Crystal; Symmetry; Case; Method; Remark; Result
wurtzite AlN co-doped with Sr (8.33% of cation sites) and Sn (8.33% of cation sites); -; stress-free, one quasi-random Al40Sr4Sn4N48 cell; HSE06 on r²SCAN+rVV10 geometries; this method missed its lab check; computed band gap (counting any defect levels) 3.1 eV
monoclinic hafnium oxide; P21/c; tin-lithium pair (Sn_Hf–Li_i), net spin 0 μB at charge +1 and 1 μB at charge 0; HISS; "one charge is never the lowest (negative U); from an extrapolated curve; such values missed their lab check"; "relaxation energy (charge 0, from the geometry of charge +1) 1.42 eV; Huang Rhys factor (charge 0, from the geometry of charge +1) 31"
clean c-TaN(100) with a distorted structure; -; Si atom (bonded to H and 3 C) of intact adsorbed SiHMe3, coverage 0.65 per nm²; r²SCAN ΔSCF on r²SCAN+rVV10 geometries; "its lab check passed, but had no case like this; the thin slab distorts; the surface is metastable, as it has a lower form; the slab is probably too thin, so it may be 0.4 eV off; at best metastable, as a reacted form is lower; the hole is probably overscreened in this small cell"; core-level Si 2p3/2 binding energy (from the Fermi level, calibrated to one measured line) 101.85 eV
bare monoclinic ZrO2(-111); -; N atom (bonded to H and 2 C, and to Zr of the surface) of intact adsorbed HNMe2, coverage 0.75 per nm²; HSE06 ΔSCF on r²SCAN+rVV10 geometries; its lab check passed, but had no case like this; core-level N 1s binding energy (from the vacuum level of the adsorbate-free surface, calibrated to one measured line) 405.13 eV